Computed values

ωB97X-D3(BJ) run on the gas-phase oxidative addition Ir(hfac)(CO)2 + CH3CH2I → Ir(C2H5)(hfac)I(CO)2, hfac: hexafluoroacetylacetonate finished: Hirshfeld charge q_Ir in reactant 1 = 0.10 e, d(C–I) of the reacting bond in the second reactant = 2.13 angstrom, Mayer bond order in reactant 2 of the C–I bond involved in the reaction = 1.03, partial atomic charge (Hirshfeld) on the reacting carbon of the second reactant = -0.08 e